Ir₃Co₅ (Fmm2), -3.6% (100) biaxial strain
functional: SevenNet-0 (machine-learned potential)
average volume per atom: 12 Å³/atom

TaWCo₆ (P6̄m2), spin-restricted
functional: MS2
average DOS within approximately ±0.2 eV of the Fermi level: 0.834 states/eV per atom
ΔE vs. the FM-initialized calculation: 38.10 meV per Co atom